Calculations on the gas-phase oxidative addition RhCp(CO) + CH3OH → RhH(CH3O)Cp(CO) with ωB97X-D3(BJ) yield a Rh Hirshfeld charge (product) of 0.38 e. Calculations on gaseous HfCl4 in the saturated vapor over solid HfCl4 (chain structure, space group P2/c, 2 formula units per primitive cell) with PBE0-D4//rev-vdW-DF2 (remark: the same calculation in rev-vdW-DF2 missed its lab check on differences between like compounds; melting and decomposition are ignored) yield an equilibrium mole fraction at the temperature corresponding to a vapor pressure of 1 mmHg of 1. With LAK ΔSCF on r2SCAN geometries, we obtain for a Ga atom (with a share of the trapped electrons; neighbours O at 1.77, 1.83 and 1.84 Å; nearest metal Zn at 2.75 Å; 1.71 Å from the defect) at an O vacancy (charge 0; the missing O was bonded to 1 In, 1 Ga and 1 Zn; nearest metals In at 1.6 Å, Ga at 1.7 Å, Zn at 1.8 Å, In at 3.7 Å and Zn at 4.0 Å) in amorphous InGaZnO4 of low density (4.75 g/cm³) (remark: not checked against measurements; a learned potential made the glass) a Ga 2p BE shift vs. mean Ga BE of the defect-free film of -0.35 eV. With B3LYP-D4/C-PCM, we obtain for the intermediate in the aqueous cleavage of the Si-C bond of Si(OH)3-C≡CH (a cluster model of a low-k film, as made or after a plasma) by water (3 further explicit waters, in pure water, associative path; at this point: adduct) a Si–C(leaving group) distance of 1.938 angstrom. With scalar-relativistic Hartree-Fock, we obtain for an isolated Ga⁰–Hf⁰ atom pair (energies in the center-of-mass system, collision at zero impact parameter, lowest state found) (remark: not checked against measurements; lacks spin-orbit coupling, which matters here) a minimum internuclear distance at a collision energy of 1 eV of 2.173 angstrom, a minimum internuclear distance at a collision energy of 3 eV of 1.991 angstrom, a minimum internuclear distance at a collision energy of 10 eV of 1.706 angstrom, a minimum internuclear distance at a collision energy of 30 eV of 1.413 angstrom and a minimum internuclear distance at a collision energy of 100 eV of 1.120 angstrom. With r2SCAN on r2SCAN+rVV10 geometries, we obtain for an Os atom (bonded to 10 C) of gaseous bis(cyclopentadienyl)osmium (OsCp2) (in the isolated-molecule limit) a ground-state Bader charge of Os of 0.65 e and a Bader atomic charge q(Os) in the core-hole final state, hole charge counted of 0.38 e. Calculations on an unsupported (0001) film with a thickness of 1.07 nm, made of elemental ruthenium (Ru) (P63/mmc, #194) (thickness 5 ML, temperature 300 K, current direction [1-100]) with PBEsol on rescaled r2SCAN geometries (remark: not checked against measurements) yield a ballistic conductance normalised to width of 24.4 G₀/nm, a ballistic conductance per unit area of 1.78 ×10¹⁵ S/m², a Sharvin conductance per unit area relative to the bulk value of 1.26 and a conductivity ratio σ/σ_bulk assuming equal, constant relaxation times of 1.03. Calculations on SiCl4 adsorbed on Si-terminated Mo3Si(110) with optB88-vdW//rev-vdW-DF2 (remark: the same calculation in rev-vdW-DF2 missed its lab check on binding energies) yield a ΔG_ads (harmonic approximation, 200 °C, 10 Pa) of 0.63 eV, a ΔG_ads (harmonic approximation, 300 °C, 10 Pa) of 0.86 eV and a ΔG_ads (harmonic approximation, 400 °C, 10 Pa) of 1.09 eV. Calculations on the reaction [C6H13S]* + Hf(NMe2)4 → NMe2* + [C6H13S]Hf(NMe2)3 (Hf(NMe2)4 = tetrakis(dimethylamido)hafnium) at a full inhibitor layer of hexanethiol (bound by HexSH + OH* → C6H13S* + H2O; 4.2 per nm²) on amorphous HfO2 with 6.7×10¹⁴ OH/cm² (surface cell area 1.19 nm², p = 10 Pa) with transition-state theory on optB88-vdW//r2SCAN+rVV10 (remark: not checked against measurements; from a constrained structure, not a true saddle; one patch of a glass that a learned potential made; the constraint may raise the top; the products lie above the transition state; with estimated vibrations) yield a log10 of the forward rate constant from the adsorbed state (s⁻¹) at 250 °C of -12.9. Calculations on one Cl2 molecule in organosilicate glass (SiCOH) with two methyl groups to three Si (modelled as Si27C18O45H54) with r2SCAN+rVV10 (remark: not checked against measurements; the glass is a bond-switching model; for the intact gas, which may also react with the glass; in some cells a lower path may be missing, or the top is approximate, as no saddle converged, or what the saddle joins is unconfirmed) yield a median permeation barrier over 5 cells (highest point on the lowest-barrier path through the glass, relative to the free gas) of 0.32 eV, an E_perm incl. ZPE (top of easiest path through the glass vs. free gas, median of 5 cells) of 0.35 eV, a median diffusion barrier over 5 cells (highest point on the lowest-barrier path through the glass, relative to the lowest-energy site) of 0.78 eV and a diffusion barrier including zero-point energy, from the lowest-energy site to the top of the easiest path through the glass (median over 5 cells) of 0.79 eV. Calculations on a C atom (bonded to H, O and 2 C) of intact adsorbed AlMe2(OiPr) on amorphous SiO2 with 4.1 Si-CH3 per nm² (coverage 0.69 per nm²) with r2SCAN ΔSCF on r2SCAN+rVV10 geometries (remark: not checked against measurements; one small patch, and a learned potential made the glass) yield a ΔBE(C 1s) vs. C bonded to H, O and 2 C in AlMe2(OiPr)(g) of -0.16 eV, an initial-state part of the C 1s shift (relative to C bonded to H, O and 2 C in gaseous AlMe2(OiPr)) of 0.71 eV and a final-state (screening) part of the C 1s shift (relative to C bonded to H, O and 2 C in gaseous AlMe2(OiPr)) of -0.87 eV. With harmonic transition-state theory on RPBE//rev-vdW-DF2, we obtain for the reaction CH3CCH* → CH3CC* + H* on Si-terminated PtSi(011) (axes b < a < c) a log10 of the forward rate coefficient in s⁻¹ at 200 °C of -3.5, a log10 of the forward rate coefficient in s⁻¹ at 300 °C of -0.3, a log10 of the forward rate coefficient in s⁻¹ at 400 °C of 1.9, a log10 of the reverse rate constant in s⁻¹ at 300 °C, per site at unit coverages of 0.0 and a log10 of the reactive sticking probability at 300 °C of -3.4. Calculations on dissociation of adsorbed AlH(CH3)2 into Al(CH3)2* and H* on Al-terminated Al3Ti(110) with harmonic transition-state theory on RPBE//rev-vdW-DF2 yield a log10 of the forward rate coefficient in s⁻¹ at 200 °C of 10.0, a log10 of the forward rate coefficient in s⁻¹ at 300 °C of 10.6, a log10 of the forward rate coefficient in s⁻¹ at 400 °C of 11.1, a log10 of the reverse rate constant in s⁻¹ at 300 °C, per site at unit coverages of 10.4 and a log10 of the reactive sticking probability at 300 °C of -0.8. With ωB97M-V//ωB97X-D3(BJ), we obtain for gaseous Rh(acac) (name: (acetylacetonato)rhodium) (remark: a ground state's spin is unsure; spin-contaminated) a cation relaxation energy (E_relaxed − E_neutral geometry) of -0.15 eV and an anion relaxation energy (E_relaxed − E_neutral geometry) of -0.20 eV. With rev-vdW-DF2, we obtain for ZnEt2 adsorbed on bare θ-TaN(0001), ending in Ta (coverage 1.12 per nm², intact) (remark: the surface is metastable, as it has a lower form; at best metastable, as a reacted form is lower in r2SCAN+rVV10) a shortest Zn_ads–Ta_surf bond distance of 2.72 angstrom. With r2SCAN-D4//ωB97X-D3(BJ), we obtain for gaseous AlEt (name: ethylaluminium) an ionization energy (adiabatic) of 7.26 eV. Calculations on an isolated pair of neutral S and Cr atoms (lowest electronic state found, relative to the separate atoms) with scalar-relativistic ωB97M-V (remark: not checked against measurements) yield a pair potential V(r) at r = 1.8 Å of -2.079 eV and a pair potential V(r) at r = 2 Å of -3.043 eV. With r2SCAN-D4/SMD//B3LYP-D4, we obtain for the aqueous cleavage of the Si-Si bond of Si(SiH3)(PH2)(OH)-SiH3 (a cluster model of silicon with phosphorus) by HF2⁻ (3 additional explicit H₂O, etchant at 1 mol L⁻¹, associative reaction path) (remark: this method missed its lab check) a Gibbs free energy of the reactant complex relative to the separated reactants at 25 °C of 14.4 kJ mol⁻¹, a free energy of TS1 with respect to the isolated reactants at 25 °C (Si–F formation with 2 H transfers) of 43.6 kJ mol⁻¹, a Gibbs free energy of the intermediate (adduct) relative to the separated reactants at 25 °C of 32.7 kJ mol⁻¹, a relative Gibbs energy of TS2 at 25 °C (Si-Si bond cleavage and 3 H transfers, separated reactants = 0) of 73.3 kJ mol⁻¹ and a Gibbs free energy of the product complex relative to the separated reactants at 25 °C of -86.5 kJ mol⁻¹. With r2SCAN-D4/SMD//B3LYP-D4 with no outer waters, we obtain for the aqueous conversion of [WO2(C4H4O6)(OH)]⁻ (distorted octahedral, singlet, ligand bound by 1 alcohol O and 2 carboxyl O, protonated at alcohol O and carboxyl O) to [WO2(C4H4O6)(OH)]⁻ (trigonal bipyramidal, singlet, ligand bound by 1 alcohol O and 1 carboxyl O, protonated at alcohol O and carboxyl O) (ligand, in any protonation state: L-tartrate) (remark: not checked against measurements) a standard free energy change ΔG° at 25 °C of 3.3 kJ mol⁻¹. Calculations on the aqueous conversion of [Fe(C6H5N3)(H2O)5]³⁺ (octahedral, sextet, ligand bound by 1 ring N, protonated at ring N) to [Fe(C6H5N3)(H2O)6]³⁺ (capped trigonal prismatic, sextet, ligand bound by 1 ring N, protonated at ring N) (balanced by liquid water; ligand, in any protonation state: benzotriazole) with r2SCAN-D4/SMD//B3LYP-D4 with no outer waters (remark: not checked against measurements) yield a standard free energy change ΔG° at 25 °C of 32.8 kJ mol⁻¹. Calculations on the (Si_{N}–H_{i}) defect complex in beta-trisilicon tetranitride (lowest-energy structure taken separately for each charge) with hybrid DFT (HSE06) (remark: the pair may not be bound; not checked against measurements) yield a shift of the defect formation energy on -1.5% hydrostatic volume change, q = -2, Fermi level pinned at the valence band maximum of 280 meV, a shift of the defect formation energy on +1.5% hydrostatic volume change, q = -2, Fermi level pinned at the valence band maximum of -298 meV, a ΔE_form (-2% biaxial strain, (001) plane, q = -2, EF at VBM) of 293 meV, a ΔE_form (+2% biaxial strain, (001) plane, q = -2, EF at VBM) of -429 meV, an E_form(ε = -1%) − E_form(ε = 0), uniaxial σ ∥ [100], q = -2, EF = EV, lowest-energy orientation of -158 meV and an E_form(ε = +1%) − E_form(ε = 0), uniaxial σ ∥ [100], q = -2, EF = EV, lowest-energy orientation of -219 meV. Calculations on a Cl atom (bonded to Si of the surface) of reacted SiMeCl3 (split into CH3Cl2Si (on Si) and Cl (on Si)) on bare Si(100), with buckled dimers (p(2×2)) (coverage 0.85 per nm²) with r2SCAN ΔSCF on r2SCAN+rVV10 geometries (remark: its lab check passed, but had no case like this; other products may be lower) yield an EB(Cl 2p3/2) (adsorbate-free surface E_vac = 0, calibrated to one experimental line) of 204.09 eV. With r2SCAN-D4//ωB97X-D3(BJ), we obtain for the gas-phase dissociation SiH2(NEt2) → SiH2 + NEt2 (remark: not checked against measurements) a 0 K bond dissociation energy of 3.04 eV. Calculations on gaseous MnCp(CO)2(py) (py: pyridine) with PBE0-D3(BJ) yield a shortest Mn-C bond in the coordination sphere of the central atom of 1.761 angstrom, a longest Mn-C bond length, centre to ligand of 2.162 angstrom, a Mn-N bond length (central atom to ligand) of 2.018 angstrom, an IAO net atomic charge on the central manganese atom of 0.61 e and an atoms-in-molecules (AIM) charge of the central Mn atom of 0.98 e.